Simulation summary

GeMnNa2O4 in Pc by HSE06 -> theoretical band gap 3.3 eV
Ag3Ni2O4 in P63/mmc by r2SCAN -> theoretical band gap 0.0 eV
NbSb in P63/mmc by PBE -> theoretical band gap 0.0 eV
Cs3Pb4Rb in Cc by HSE06 -> theoretical band gap 0.9 eV
KSSbSe in P1 by HSE06 -> theoretical band gap 1.9 eV
O3-NaCrO2 in R-3m by HSE06 -> theoretical band gap 4.9 eV
RbInSn2Te6 in P1 by HSE06 -> theoretical band gap 1.6 eV
AuBr2Rb in I4/mcm by HSE06 -> theoretical band gap 3.7 eV
AsF3Sr3 in Pm-3m by HSE06 -> theoretical band gap 2.5 eV
SSeTa7Zr in P4/nmm by PBE -> theoretical band gap 0.0 eV
F6Hg2Sn in C2/m by HSE06 -> theoretical band gap 3.9 eV
O4SrYb3 in Pm-3m by r2SCAN -> theoretical band gap 0.0 eV